crystal, functional, valence band step from ScNbO4 to GaN [eV], conduction band step from ScNbO4 to GaN [eV]
GaN(10-10) (P6_3mc)/ScNbO4(010) (P2/c) junction, r2SCAN+rVV10 with HSE06 band edges, 2.14, 0.21